Calculated properties

| crystal | case | theory | remark | result |
|---|---|---|---|---|
| amorphous InGaZnO4 (cooled at 3 K/ps) | O atom (bonded to 2 In and 2 Zn; 2.75 Å from the defect) at an O vacancy holding one H (charge +1; as H on metal; the missing O was bonded to 3 In; nearest metals In at 1.9 Å, In at 2.2 Å, In at 2.3 Å, Ga at 2.9 Å and Ga at 3.5 Å) | LAK on r2SCAN geometries | such values missed their lab check; a learned potential made the glass | oxygen-17 quadrupolar coupling C_Q 3.64 MHz |
| amorphous mixed oxide of indium, gallium and zinc in the atomic proportions 2:2:1 | O atom (bonded to 1 In and 2 Ga at 1.81 to 2.07 Å), defect-free, melt-quenched sample 1 | LAK on r2SCAN geometries | such values missed their lab check; a learned potential made the glass | oxygen-17 quadrupolar coupling C_Q 5.30 MHz |
| amorphous mixed oxide of indium, gallium and zinc in the atomic proportions 1:2:1 | O atom (neighbours Ga at 1.84 Å (which has 4 O), Ga at 1.86 Å (4 O), Zn at 1.90 Å (4 O); 2.65 Å from the defect) at an O vacancy holding one H (charge +1; as H on metal; the missing O was bonded to 3 Ga; nearest metals Ga at 1.7 Å, Ga at 2.7 Å, Zn at 3.2 Å, Ga at 3.3 Å and Zn at 3.5 Å) | LAK on r2SCAN geometries | such values missed their lab check; a learned potential made the glass | oxygen-17 quadrupolar coupling C_Q 5.40 MHz; asymmetry parameter of the nuclear quadrupole interaction 0.38 |
| amorphous mixed oxide of indium, gallium and zinc in the atomic proportions 1:1:4 | O atom (bonded to 2 In and 2 Zn at 1.97 to 2.19 Å), defect-free, melt-quenched sample 2 | HSE06 on r2SCAN geometries | such values missed their lab check; a learned potential made the glass | oxygen-17 quadrupolar coupling C_Q 1.95 MHz |